HLE16 predicts that Cd2Zn2Se3Te [Pm, No. 6] has a CBM effective mass of 0.17 m_0.

PBEsol+D3(BJ) predicts that LiAlC (lithium aluminum carbide) [F-43m, No. 216] has a CBM effective mass of 0.26 m_0.

rVV10 gives SbAlSe3 [R3m] a CBM effective mass of 0.27 m_0.

TASK gives RbAgSi2 (rubidium silver silicide) [P4/mmm, No. 123] (remark: doubtful) a CBM effective mass of 0.52 m_0.